Calculated properties

Within HSE06, Al on Hf's site next to F on O's site in monoclinic HfO2 in P21/c (charge +1, spin 1/2, on the O site with 3 Hf at a mean 2.08 Å, about C1 symmetry, nucleus: O with 1 Al at 1.94 Å and 3 Hf at 2.23 to 2.67 Å, 2.4 Å from the atom with the most spin) (remark: a lower, rearranged state exists) is found to have a spin-up minus spin-down p occupation in the atom's PAW sphere of 0.152 electrons.
The Fe(Al) defect in corundum (Al2O3) (charge -1, spin 2, about C1 symmetry, nucleus: O with 3 Al at 1.82 to 1.94 Å and 1 Fe at 1.95 Å, 1.95 Å from the atom with the most spin) was studied in HSE06, where its spin-up minus spin-down p occupation in the atom's PAW sphere equals 0.044 electrons.
Si on N's site next to a vacancy of N in beta-Si3N4 in P63/m (charge +1, spin 1/2, on the N site with 3 Si at a mean 1.73 Å and the N site with 3 Si at a mean 1.74 Å, about C1 symmetry, nucleus: N with 3 Si at 1.71 to 1.73 Å, 1.73 Å from the atom with the most spin) was studied in HSE06, where its spin-up minus spin-down p occupation in the atom's PAW sphere equals 0.028 electrons.
The Cu(Si) defect in α-quartz SiO2 (charge -1, spin 1, about C2 symmetry, nucleus: O with 2 Si at 1.60 to 1.62 Å, 4.33 Å from the atom with the most spin, mean of 2 alike) was studied in HSE06, where its spin-up minus spin-down p occupation in the atom's PAW sphere equals 0.006 electrons.
Within HSE06, the V(Zr) defect in ordered Hf0.5Zr0.5O2 in No. 7 (polar orthorhombic phase, Hf and Zr in alternate (001) planes, charge -3, spin 1/2, about C1 symmetry, nucleus: O with 2 Hf at 2.16 to 2.28 Å, 2 Zr at 2.17 to 2.28 Å and 1 O at 2.20 Å, 2.2 Å from the atom with the most spin) (remark: this charge is never the stable one) is found to have a spin-up minus spin-down p occupation in the atom's PAW sphere of 0.148 electrons.
Within HSE06, the N(O) defect in MgO (charge 0, spin 1/2, about D3d symmetry, nucleus: O with 6 Mg at 2.10 to 2.12 Å, 2.96 Å from the atom with the most spin, mean of 6 alike) is found to have a spin-up minus spin-down p occupation in the atom's PAW sphere of 0.022 electrons.
The Al(Zn)–V(Zn) pair in InGaZnO4 in No. 10 (Ga and Zn ordered in rows, charge 0, spin 1/2, about C1 symmetry, nucleus: O with 2 Ga at 1.87 to 2.17 Å and 2 Zn at 2.04 Å, 2.49 Å from the atom with the most spin) was studied in HSE06 (remark: this charge is never the stable one), where its spin-up minus spin-down p occupation in the atom's PAW sphere equals 0.087 electrons.
Within HSE06, N on O's site in Si2N2O in Cmc21 (charge 0, spin 1/2, about Cs symmetry, nucleus: N with 3 Si at 1.72 to 1.73 Å, 2.76 Å from the atom with the most spin, mean of 2 alike) is found to have a spin-up minus spin-down p occupation in the atom's PAW sphere of 0.021 electrons.
Within HSE06, the H(i)–N(i) pair in AlN (charge -1, spin 1/2, about Cs symmetry, nucleus: N with 1 H at 1.01 Å and 3 Al at 1.78 to 1.95 Å, part of the defect, 2.0 Å from the atom with the most spin) (remark: this charge is never the stable one) is found to have a spin-up minus spin-down p occupation in the atom's PAW sphere of 0.117 electrons.
Within HSE06, Au on Zn's site in wurtzite ZnO in P63mc (charge +2, spin 1/2, about Cs symmetry, nucleus: O with 4 Zn at 1.94 to 1.98 Å, 3.09 Å from the atom with the most spin, mean of 2 alike) is found to have a spin-up minus spin-down p occupation in the atom's PAW sphere of 0.026 electrons.